Re2OsC (space group #187)
functional: PBEsol
bulk modulus: 427 GPa

GaWN3(111) slab (space group #9)
functional: r²SCAN
remark: may be polar
surface energy: 1.14 J/m2